Calculated properties

| crystal | symmetry | theory | density [g/cm³] | energy above competing phases [meV/atom] | cohesive energy [eV/atom] |
|---|---|---|---|---|---|
| triclinic Ba₃Si₄B₄O₁₇ | P1̄ | r2SCAN meta-GGA | 4.05 | 43 | 6.49 |